DFT results

crystal & case & functional & remark & A$_{iso}$(¹³C) [MHz] & ¹³C anisotropic hyperfine parameter b (A∥ = a + 2b) [MHz] & Voronoi spin population of the atom [electrons] \\
\hline
cubic diamond (C) & Pt$_\text{C}$, charge -2, spin 1, about C3v symmetry, nucleus: C with 4 C at 1.52 to 1.55 Å, 3.94 Å from the atom with the most spin, mean of 6 alike & PBEsol on HSE06 geometries & the ground state is unsure & 24.6 & 1.45 & 0.028 \\